Simulation summary

FeAl6 (space group Cmcm), Cd substituting for Al (site 1 of 3), 1 in 24
functional: LDA
electronic DOS in a window of about ±0.4 eV centered on the Fermi energy: 0.336 states/eV per atom

CaLa₂Cu₄Si₄ (space group Immm)
functional: HSEsol
electronic DOS in a window of about ±0.4 eV centered on the Fermi energy: 0.328 states/eV per atom

Lu2ScAlO6 (space group R3), Pb substituting for Sc, 1 in 4
functional: r2SCAN
ΔE_sub: 8.1 eV

ordered InAs₀.₈₇₅Sb₀.₁₂₅ (space group P4̄m2), neutral As-on-In antisite defect (As(In)) (next to 3 As and 1 Sb), calculated in a cell of 32 atoms
functional: r2SCAN
average outward displacement of the defect's nearest neighbors: -0.022 Å
largest displacement of a host atom: 0.145 Å